Computed values

Compound	Space group	System	Functional	Remark	ΔE_f [eV per atom]	measured
Sn8AuCu	C222, no. 21	-	DFT-PBE	-	0.0	-
CuNaK3Cl6	R-3m, no. 166	-	DFT-r2SCAN	-	-1.7	-
GeSb2Se4	I-4m2	-	rev-vdW-DF2	doubtful: it includes the strain energy of another functional's geometry	-0.2	-
Bi2Te3	-	freestanding sheet	DFT-PBEsol	-	-0.2	-
Hf5Ta	P-62m, no. 189	-	DFT-PBE	-	0.1	-
Sn3SiGe4	P-43m	-	r2SCAN+SOC	-	0.1	-
ordered Al0.2Sc0.8N	I4/m, no. 87	-	DFT-PBEsol	-	-1.9	-
ordered Mo0.5W0.5SSe	P3m1, no. 156	-	PBE+D3(BJ)	-	-0.8	-
NbO2	C2/m	-	AM05	doubtful: it includes the strain energy of another functional's geometry	-2.5	NbO2 (I41/a): formation enthalpy = -796.2 kJ/mol (298 K)
B4N3As	Imm2, no. 44	-	PBE+D3(BJ)	-	-0.2	-
Ge5Sn	I-4m2, no. 119	-	MACE-MPA-0 (machine-learned potential)	-	0.0	-
ordered Si1.5Ge0.5C	P3m1, no. 156	-	DFT-PBEsol	-	0.2	-
InBPAs	P-4m2, no. 115	-	DFT-PBEsol	doubtful: it includes the strain energy of another functional's geometry	0.1	-
Pb2HfTaO6	P4/mmm	-	DFT-r2SCAN	doubtful: it includes the strain energy of another functional's geometry	-2.6	-
ScAu2NiO4	P-3m1	-	DFT-r2SCAN	not the ground state; doubtful: it includes the strain energy of another functional's geometry	-1.6	-
ordered Ga0.75Al0.25As	Pmm2, no. 25	-	SevenNet-l3i5 (machine-learned potential)	-	-0.4	-